HSE06//r2SCAN+rVV10 predicts that GaN(10-10), with one NH2 on each top Ga and one H on each top N, after replacing 2.0 NH2 per nm² by Cl (0.99 nm² cell) has a HOMO level of the slab's upper half relative to vacuum of -6.71 eV and a vacuum-referenced CBM projected on the upper half of the slab of -2.96 eV.

RPBE//rev-vdW-DF2 gives the reaction Co(EtCp)2(g) + 5/3 (CH3)2NNH2(g) → Co(s) + 7 C2H4(g) + 10/3 HCN(g) (remark: this method missed its lab check, putting depositions too far uphill) a ΔE<sub>elec</sub> of reaction of 4.57 eV, a ΔG<sub>rxn</sub> (200 °C, each gas at 1 bar) of -2.25 eV, a ΔG<sub>rxn</sub> (300 °C, each gas at 1 bar) of -3.51 eV and a ΔG<sub>rxn</sub> (400 °C, each gas at 1 bar) of -4.76 eV.

HSE06 gives a Si dangling bond (backed by one Ge, one O and one Si) with Sb in place of the Si near the interface of SiO2 on Si0.5Ge0.5(001) strained to Si (located in Si<sub>0.5</sub>Ge<sub>0.5</sub>, interface 2 at a distance of 0.7 Å) (remark: one site in one model; shallow levels aren't counted) a thermodynamically stable charge state for all Fermi levels in the Si<sub>0.5</sub>Ge<sub>0.5</sub> gap of 0.00 e.

DD-PBE0 on HSE06 geometries gives Mn on Si's site in zinc-blende SiGe (F-43m) (an ordered alloy, charge -2, spin 5/2, about Td symmetry, nucleus: Mn with 4 Ge at 2.46 Å, part of the defect and with the most spin) (remark: transition-metal guests' couplings missed their lab check; the orbital term is left out, and may be large) an isotropic hyperfine constant a of ⁵⁵Mn of -38.7 MHz and a uniaxial hyperfine parameter b of manganese-55 (defined by A∥ = a + 2b) of 0.00 MHz.

HSE06 on r2SCAN geometries predicts that an In atom (bonded to 5 O; 2.55 Å from the defect) at an O vacancy with one H 3.6 Å away (charge -1; as H on metal; the missing O was bonded to 1 In and 2 Ga; the metals nearest to the vacant site are In at 1.5 Å, Ga at 1.7 Å, In at 2.5 Å, Ga at 3.0 Å and Ga at 3.3 Å) in a-InGaO (In:Ga = 1:2) (remark: such values missed their lab check, which had only other elements; a learned potential made the glass; metals trap two of the electrons, and in HSE06 such forms are almost never as stable as charge +1; the sign means little, as η is near 1) has a C_Q(¹¹⁵In) of 313 MHz.

PBEsol (partly with r2SCAN force constants) + T-matrix and Boltzmann transport predicts that interstitial Na in wurtzite ZnO (P63mc) (charge +1, no free-carrier scattering, 1e20 defects/cm³, averaged over directions) (remark: the same calculation in r2SCAN missed its lab check on dopants that give free carriers; the defect's scattering is probably a little low) has a k<sub>L</sub> (T = 200 K) of 49.5 W/m·K, a k<sub>L</sub> (T = 400 K) of 24.4 W/m·K and a k<sub>L</sub> (T = 600 K) of 15.7 W/m·K.

G0W0@ωB97X-D3(BJ)//ωB97X-D3(BJ) gives gaseous RuH(PF3)2 (name: hydridobis(trifluorophosphine)ruthenium) (remark: not checked against measurements) an ionisation energy of occupied level 1, counted from the highest, degenerate levels grouped of 7.6 eV, an ionisation energy of occupied level 2, counted from the highest, degenerate levels grouped of 9.2 eV, an ionisation energy of occupied level 3, counted from the highest, degenerate levels grouped of 9.5 eV, an ionisation energy of occupied level 4, counted from the highest, degenerate levels grouped of 9.8 eV, an ionisation energy of occupied level 5, counted from the highest, degenerate levels grouped of 10.1 eV and an ionisation energy of occupied level 6, counted from the highest, degenerate levels grouped of 12.3 eV.

optB88-vdW//rev-vdW-DF2 predicts that the reaction SiBrCl3* → SiBrCl2* + Cl* on Si-terminated ZrSi2(021) (axes c < a < b) (remark: the same calculation in rev-vdW-DF2 missed its lab check; DFT didn't follow the whole path) has a forward barrier E<sub>a</sub>,fwd, referenced to the adsorbed reactant of 0.25 eV and a transition-state energy relative to the gas-phase reactant of -0.26 eV.

RPBE on r2SCAN geometries gives the K<sub>Mo</sub> defect in Mo<sub>3</sub>Si (trimolybdenum silicide) (Pm-3n) (remark: not checked against measurements) a defect formation energy of dissolved K, chemical potentials fixed by bulk K and bulk Mo of 6.68 eV.

PBEsol gives the band of the Si-O stretch of OH bonded to Si (mixed with the motion of the slab's own bonds; one mode per cell) at the reacting site after the step O-Hf(OMe)3* + H2S → O-Hf(OMe)2(SH)* + MeOH (earlier: Hf(OMe)4 monomer binds at O-H and loses OMe as MeOH) on SiO<sub>2</sub>(101) (α-cristobalite, 4.9 single silanols/nm²) (cell area 1.6 nm²) (remark: the product may have lower forms) a mean internuclear distance r of the bonds taking part in the stretch of 1.636 Å.

rev-vdW-DF2 predicts that the reaction CH3CH2I* → C2H5* + I* on Rh(111) precovered with 5.0 I per nm² (1.01 nm² cell) (remark: not checked against measurements) has a ΔE of reaction with adsorbates at infinite separation of -0.34 eV.

HSE06 predicts that a Zr<sub>Al</sub>-N<sub>O</sub> pair in alpha-alumina (R-3c) (charge +1, spin 1/2, about C1 symmetry, nucleus: Zr with 5 O at 1.97 to 2.17 Å and 1 N at 2.18 Å, part of the defect, 2.18 Å from the atom with the most spin) has a ⁹¹Zr quadrupole coupling constant C<sub>Q</sub> of -39.1 MHz, a η<sub>Q</sub> of 0.11, a Voronoi spin population of the atom of 0.016 electrons, a PAW-sphere s spin population of the atom of 0.006 electrons, a local p-channel spin population (PAW-sphere projection) of 0.006 electrons and a d contribution to the site's PAW-sphere spin magnetisation of 0.001 electrons.